Computed values

Formula	Symmetry	System	experiment	Theory	Remark	Result
Pt3Ir2Co5	P3m1	-	-	optB88-vdW	-	net moment 0.9 μB per atom
Pt3Ti2CuAl6	Cmmm	-	-	EAM (force field)	doubtful: it relaxed to a cell whose proportions differ from the given one's by over 8%	volume 15 Å³ per atom
PInO3	Pnma	-	-	GAM	-	volume 13 Å³ per atom
barium bismuthate	P-1	-	BaBiO3 (orthorhombic): density 7.88 g/cm³	PBEsol	-	lattice constant a 6.117 Å; lattice constant b 6.119 Å; lattice constant c 6.148 Å; density 7.992 g/cm³; mean distance to the nearest neighbour 2.257 Å
Rh3IrAl4	P4/mmm	pressure: 10 GPa	-	HSE12s	-	calculated band gap 0.0 eV
ZrRuIr2	P4/mmm	-	-	vdW-DF3-opt2	-	energy of formation -0.6 eV per atom
Ba2ZrTiN4	P4mm	-	-	r²SCAN	-	volume 17 Å³ per atom
Ta2Te8ICl	C2	-	-	rev-vdW-DF2	-	volume 31 Å³ per atom
C54 TiGe2	Fddd	-	band gap 0 eV (metallic, no gap)	HSE06	-	calculated band gap 0.0 eV
Co4AgRu5	P4/mmm	-2% [100] uniaxial strain	-	r²SCAN	doubtful	net moment 0.7 μB per atom
zirconium molybdate	P-3m1	+1% [11-20] uniaxial strain	-	r²SCAN+rVV10	doubtful: the cells may differ in a second way, such as a distortion that only some of them made, so their differences needn't come from the stated change	hole mass (harmonic mean over directions) 2.982 m_e
Ag4SiGeS6	Cm	-	-	PET-OMat-S+D3(BJ) (machine-learned potential)	-	volume 21 Å³ per atom